Computed values

| compound | symmetry | case | functional | strain energy per atom [meV atom⁻¹] | average in-plane stress (σ_xx + σ_yy)/2 (tensile > 0) [GPa] |
|---|---|---|---|---|---|
| Hf₄Ni₇Ge₆ | No. 229 | +1.5% isotropic strain within the (001) plane | SevenNet-0 (machine-learned potential) | 4.246 | 3.078 |
| MoSSe | No. 186 | +2.25% (0001) biaxial strain, out-of-plane dimension fixed | DFT (LDA) | 14.28 | 5.593 |
| 4H-SiC | - | -0.5% isotropic strain within the (101̄0) plane | Tersoff (force field) | 0.917 | -2.940 |
| Ge₅Si | No. 156 | +2% isotropic strain within the (0001) plane | GFN1-xTB (tight binding) | 7.844 | 2.531 |